Calculated properties

SevenNet-0 (machine-learned potential) predicts that the (110) surface of AgSnSb (space group F-43m) (7.1 Å film) has a γ_surf of 0.3 J m-2.

vdW-DF-cx gives hexagonal La3IrNi2Zn3(10-10) (space group P-62m) (d_slab = 18.5 Å) (remark: doubtful: it includes the strain energy of another functional's geometry) a γ_surf of 1.6 J m-2.

MACE-MPA-0 (machine-learned potential) predicts that hexagonal Zr3Rh2PdAl3(10-10) (space group P-62m) (d_slab = 12.3 Å) has a γ_surf of 1.8 J m-2.

r2SCAN+SOC predicts that orthorhombic ZrAg4(001) (space group Immm) (d_slab = 21.8 Å) (remark: doubtful: it includes the strain energy of another functional's geometry) has a γ_surf of 1.0 J m-2.